compound & symmetry & system & method & remark & highest Γ-point phonon frequency [cm⁻¹] \\
\hline
WTiRh6 & P-6m2 & - & MACE-MPA-0 (machine-learned potential) & without LO-TO splitting & 241 \\
Ta2WO8 & Cm & +2.25% biaxial strain in the (001) plane & DFT-r2SCAN & without LO-TO splitting & 910 \\
rhombohedral Al2In3P4Sb & #160 & ε_biax = +3% in the (0001) plane & PET-OMAD-S (machine-learned potential) & without LO-TO splitting & 424 \\
tetragonal ZnPdTi2 & #139 & - & DFT-HSE06 & without LO-TO splitting & 280 \\
tetragonal Ti3Sr4O10 & #139 & ε_biax = +0.8% in the (110) plane & DFT-r2SCAN & without LO-TO splitting & 716 \\
tetragonal CuNa2CsO2 & #139 & - & PET-MAD-S 1.6+D3(BJ) (machine-learned potential) & without LO-TO splitting & 609 \\
tetragonal AgPtLa2 & #123 & - & PET-OMat-S (machine-learned potential) & without LO-TO splitting & 112 \\
cubic PtTi3 & #223 & ε_biax = +1% in the (111) plane & DFT-r2SCAN & without LO-TO splitting & 306 \\
Sr2AlO3H & I4mm & +1.5% biaxial strain in the (110) plane & DFT-r2SCAN & without LO-TO splitting & 918 \\
Ta3NbS8 & R-3m & on the lattice of Ta3NbSe8 & rVV10 & without LO-TO splitting & 335 \\
Cd3Hg2Se5 & R3m & on the lattice of Cd3Hg2S5 & DFT-r2SCAN & without LO-TO splitting & 228 \\
hexagonal CdSe & - & 2 GPa & DFT-PBEsol & without LO-TO splitting & 196 \\